Computed values

Y2ZnGeO6 (No. 148) was studied in LDA, where its volume per atom equals 10.8 Å3/atom. V2Mn3Al (No. 65) (+1.6% uniaxial strain along [100], other dimensions held) was studied in PET-OMat-S (machine-learned potential), where its minimum optical phonon frequency ω_min at the Γ point (imaginary modes negative) equals 170.7 cm⁻¹. Within PBEsol, Ag2ZnGeTe4 (I-42m) is found to have a volume per atom of 29.7 Å3/atom. CuInGa4S8 (No. 111) was studied in HSE06, where its calculated electronic band gap equals 2.00 eV. Li2TlBiO4 (No. 121) was studied in RPA@r2SCAN, where its formation energy from the elements equals -1.38 eV/atom. CaLaIrCu (No. 38) was studied in r²SCAN, where its lattice constant a equals 4.120 Å, its unit-cell parameter b equals 4.091 Å, its unit-cell edge length c equals 11.16 Å, its density equals 7.673 g/cc and its ⟨dNN⟩ equals 2.795 Å. Within r²SCAN, Nb4GeSiN2 (No. 187) is found to have an ab-plane electron-phonon resistivity at 300 K of 51.56 micro-ohm cm, a ρph(300 K) along c of 36.84 micro-ohm cm, a λep of 0.969 and a conduction-electron mean free path at 300 K of 3.174 nm. molybdenum diarsenide (MoAs2) (No. 12) (+0.8% biaxial strain in the (001) plane) was studied in PET-MAD-S 1.6 (machine-learned potential) (remark: without LO-TO splitting), where its top zone-centre optical mode equals 269 cm⁻¹. Within HISS, PdPtAu2Cu2In2 (No. 21) is found to have a DOS near EF (about ±0.4 eV) of 0.265 states/eV per atom. Cu2CdSnS2Se2 (No. 5) (+1.5% biaxial strain in the (001) plane, other dimensions held) was studied in PET-OMAD-S (machine-learned potential), where its minimum optical phonon frequency ω_min at the Γ point (imaginary modes negative) equals 55.08 cm⁻¹. MgAl2TiO6 (No. 146) (-3.6% uniaxial strain along [0001]) was studied in evGW0@PBEsol, where its calculated Eg^dir equals 6.408 eV. Within PET-OMAD-S (machine-learned potential), TiMo2TaSi4 (No. 25) (+1.5% uniaxial strain along [010]) is found to have a strain energy per atom of 2.183 meV/atom and a tension-positive uniaxial stress of 3.403 GPa. HfPt4Se9Te (No. 156) was studied in optB88-vdW, where its DOS near EF (about ±0.4 eV) equals 0.264 states/eV per atom. Within PET-OMat-S (machine-learned potential), TaCr2 (Fd-3m) (+0.75% biaxial strain in the (111) plane) (remark: without LO-TO splitting) is found to have a top zone-centre optical mode of 398 cm⁻¹. Ag4CuSi (P4/mmm) was studied in HSE06, where its calculated electronic band gap equals 0.00 eV. Li2SiS3 (Cmc21) (at 4 GPa) was studied in GW (G0W0 from HSE06), where its calculated Eg^dir equals 5.376 eV.